Calculated properties

compound; space group; theory; bulk modulus [GPa]
Al2AgCuTe4; I-4; PET-OMAD-S (machine-learned potential); 52
LaTeF; P4/nmm; PBEsol; 76
LuHOSe; P21/m; PBEsol; 71
YCuS2; P-421m; PBEsol; 85
Al5CoLa; P4/mmm; HSE06; 90
AgY2P2O; C2/m; PBEsol; 100
Cd2PbSSe2; P3m1; PBEsol; 68
Sn2AgMgSr; I-4m2; PBEsol; 50
Mg4BaGe2Si; P4/mmm; PBEsol; 52
Cs2Hg3Zr2S8; P-1; PBEsol; 16
PbSi3O8; P2/m; PBEsol; 233
SnCu2Ag; P4mm; PBEsol; 102
GaRhCo5Mo; Pmmm; SevenNet-l3i5 (machine-learned potential); 188
Bi3SbSe4Te2; Cm; PET-OMAD-S+D3(BJ) (machine-learned potential); 46
InRu2LuY2; I4/mmm; PBEsol; 96
SnCd2GeP4; I-4; MACE-MPA-0+D3(BJ) (machine-learned potential); 75